Simulation summary

Ir7GeSi6 [P4/mmm, tetragonal] | PBEsol | formation energy -0.37 eV per atom
ZrNbGa4 [P6/mmm, hexagonal] | rev-vdW-DF2 (remark: doubtful: it includes the strain energy of another functional's geometry) | formation energy -0.23 eV per atom
Mg4Ta4FeRu3Ni4 [P-43m, cubic] | PBEsol | formation energy -0.17 eV per atom
CdHgSi2P4 [I-4] | r2SCAN (remark: doubtful: it includes the strain energy of another functional's geometry) | formation energy -0.20 eV per atom